Calculated properties

Crystal; Space group; Case; Functional; Remark; Result
GaNiMg₂O₆; R3, rhombohedral; +1% (0001) biaxial strain; vdW-DF2; -; "mean density of states in a window of roughly ±0.2 eV centred on EF 0.545 states/eV per atom; degree of spin polarisation around EF -77.26 %; maximum atom-resolved spin moment 0.186 μ_B"
Ga2Al2B3As7; R3m; +3% biaxial strain in the (0001) plane; HSE06; -; strain component in the direction normal to (0001) -1.096 %
Sn₂Au₃Co₃; P-4m2, tetragonal; -; PBEsol+DMFT; -; calculated bandgap energy 0.00 eV
Al₄AgCo₃; Im-3m, cubic; -; r2SCAN; doubtful; "polycrystalline longitudinal elastic wave velocity vl 6.498 km s⁻¹; transverse wave speed cT in a polycrystalline solid 3.754 km s⁻¹; θD^el 532.8 K"
As₂S₂Se; R-3m, rhombohedral; -; rev-vdW-DF2; -; cell volume per atom 21.4 A^3/atom
CoNiB2; Pmc21; -; HSEsol; -; mean density of states in a window of roughly ±0.2 eV centred on EF 0.400 states/eV per atom
Rb₂SeBr₆; Fm-3m, cubic; in the unit cell of Rb₂SeCl₆; r2SCAN; -; conduction-band effective mass 0.27 mₑ
low-temperature orthorhombic lanthanum cuprate; -; +3% [010] uniaxial strain; PET-MAD-S 1.6 (machine-learned potential); -; "strain energy 6.273 meV/atom; σ (uniaxial, tension positive) 4.904 GPa"